Simulation summary

Ir₁₀NiPd (I4/mmm)
functional: PBEsol
electronic density of states near the Fermi level (within about 0.4 eV): 1.095 states/eV per atom
energy of mixing ΔE_mix (reference states: Ir₅Ni and Ir₅Pd, both in space group P4/mmm): 10.54 meV/atom

SnGeSe3 (P-31m), sheet, 2 layers
functional: rev-vdW-DF2
calculated Eg: 0.00 eV